| Formula | Symmetry | experiment | Theory | Computed direct gap E_g,dir [eV] |
|---|---|---|---|---|
| galena (PbS) | Fm-3m | smallest direct gap = 0.41 eV (rocksalt, 300 K) | GW (G₀W₀@PBE) | 0.649 |
| ordered ZnSn₀.₅Si₀.₅O₃ | R3 | - | GGA-PBE | 2.532 |